Calculated properties

Sb<sub>2</sub>O<sub>3</sub> (C2/m) by r2SCAN+rVV10 => electron DOS mass m<sub>de</sub> 2.7 m₀, N<sub>C</sub> (300 K) 1.1e+20 per cm³, energy offset of the second conduction band from the first 0.54 eV, effective hole mass 1.0 m₀, hole density-of-states effective mass 3.2 m₀, effective valence band density of states (300 K) 1.4e+20 per cm³